Simulation summary

Task: estimate the scalar-relativistic r²SCAN result for an isolated neutral O–Pb atom pair (lowest-lying state found, measured from the free-atom dissociation limit) (remark: not checked against measurements).
Answer: two-body interaction energy at 0.2 Å separation 10299.2 eV, two-body interaction energy at 0.25 Å separation 6404.5 eV, two-body interaction energy at 0.3 Å separation 4144.3 eV, two-body interaction energy at 0.35 Å separation 2797.6 eV, two-body interaction energy at 0.4 Å separation 1963.9 eV and two-body interaction energy at 0.45 Å separation 1418.0 eV